First-principles data

compound & symmetry & theory & result \\
\hline
monoclinic HgSnS$_3$ & P2$_1$/m, no. 11 & r²SCAN+rVV10 & phonon mean free path at 50% cumulative lattice thermal conductivity at 300 K (BTE, r2SCAN) 8.8 nm; relative weight of four-phonon processes in the scattering of heat-conducting phonons at 300 K (r2SCAN Boltzmann transport) 18.5 % \\
rhombohedral Mg$_2$Sc$_3$CrS$_8$ & R-3m, no. 166 & r2SCAN meta-GGA & phonon mean free path at 50% cumulative lattice thermal conductivity at 300 K (BTE, r2SCAN) 135.5 nm; relative weight of four-phonon processes in the scattering of heat-conducting phonons at 300 K (r2SCAN Boltzmann transport) 5.9 %; κ$_L$(isotopically pure)/κ$_L$(natural) − 1 (r2SCAN, 300 K) 0.69 % \\